Simulation summary

formula; symmetry; system; functional; remark; net moment [μB per atom]
intermetallic Sc3HfCo4; Pmmm; spins alternating (010) planes; DFT-PBEsol; doubtful; 0.00
Hf2VTe6; C2/m; -; rVV10; -; 0.18
intermetallic Nb3Co8Pt; P3m1; at 6 GPa; DFT-PBEsol; -; 0.13
hafnium tantalum molybdenum sulfide HfTaMoS6; R3; -; DFT (LDA); -; 0.00